Computed values

According to PBEsol, MgLa2SiO6 (R-3, No. 148) (remark: doubtful: two programs disagree under PBEsol) has a Debye temperature (elastic) of 485.1 K. At the PBEsol level, BeZn5S4Se2 (P3m1) shows a Debye temperature (elastic) of 348.3 K. At the PBEsol level, RuCuZn2 (P4/mmm, No. 123) shows a Debye temperature (elastic) of 392.6 K. At the PET-OMAD-S (machine-learned potential) level, AlNbO4 (P2/c, No. 13) shows a Debye temperature (elastic) of 619.1 K. At the PBEsol level, CaLaAuCu (F-43m, No. 216) shows a Debye temperature (elastic) of 205.7 K. According to PBEsol, Cd2Be3STe4 (R3m, No. 160) has a Debye temperature (elastic) of 253.3 K. At the PBEsol level, InGaSSe (Pmn2_1, No. 31) shows a Debye temperature (elastic) of 239.6 K. According to MACE-MPA-0 (machine-learned potential), InGa2N2As (Imm2) (remark: doubtful: it relaxed to a cell whose proportions differ from the given one's by over 8%) has a Debye temperature (elastic) of 272.0 K. According to PBEsol, MgZn6Se7 (R3m, No. 160) has a Debye temperature (elastic) of 264.9 K. According to PBEsol, NaAgTl2S2Se2 (C2) has a Debye temperature (elastic) of 145.3 K. According to HSE06, ordered GaTe0.5Se0.5 (R-3m, No. 166) has a Debye temperature (elastic) of 200.8 K. According to PBEsol, HgMg5S3Se3 (P3m1) has a Debye temperature (elastic) of 239.9 K.